Computed values

- CrB-type molybdenum monoboride, (001) biaxial strain, ε = -0.8%: r²SCAN longest distance from B to its first shell of neighbours 1.851 Å, strain normal to the (001) plane 0.580 %